DFT results

compound & symmetry & case & theory & remark & result \\
\hline
rhombohedral Pd3Fe(11-20) surface & R-3m & 5.4 Å film & DFT-r2SCAN & - & net magnetic moment 1.06 μB/atom \\
orthorhombic strontium scandate & Cmcm & V_Sc[0] defect, 42-atom cell, from the pure elements & DFT-PBEsol & - & formation energy 12.93 eV \\
tetragonal Pd4Mn(0 0 1) surface & I4/m & 7.8 Å film & vdW-DF-C09 & not the ground state & density of states within about 0.2 eV of the Fermi level 1.000 states/eV per atom; spin polarisation near the Fermi level 22.10 %; largest spin moment on one atom 4.299 μB \\
orthorhombic ordered InP0.125As0.75Sb0.125 & Fmm2 & V_In[0] defect (next to 4 As), 32-atom cell, from the pure elements & PET-OMat-S+D3(BJ) (machine-learned potential) & - & formation energy 3.00 eV \\